{"formula": "Ga2PAs", "sg": "Cm, monoclinic", "xc": "GLLB-SC", "theoretical electronic band gap [eV]": 1.6, "measured": "GaP0.5As0.5 (alloy, F-43m): band gap 2.05 eV"}
{"formula": "CdSnPSb", "sg": "R3m, rhombohedral", "xc": "GGA-PBEsol", "cell parameter a [Å]": 4.359, "c lattice constant [Å]": 21.47, "mass per unit volume [g/cm3]": 5.415, "avg. NN distance rNN [Å]": 2.586}